Simulation summary

Zn<sub>10</sub>SSe<sub>8</sub>Te [Cm] was studied in PBEsol+D3(BJ), where its calculated bandgap equals 0.95 eV.

Within PET-OMat-S (machine-learned potential), CoNiSi<sub>2</sub> [Pmn2<sub>1</sub>] is found to have an average volume per atom of 11.9 A^3/atom.